Calculated properties

PBEsol ΔSCF on r²SCAN geometries gives sulfur substituting for oxygen in m-zirconia (charge +2, on the O site with 3 Zr at 2.05 to 2.16 Å, atom: Zr with 6 O at 2.04 to 2.28 Å and 1 S at 2.52 Å, 2.3 Å from the defect) (remark: such values missed their lab check, which had only other elements) a core-level Zr 3d binding-energy shift (relative to the perfect crystal) of 0.21 eV.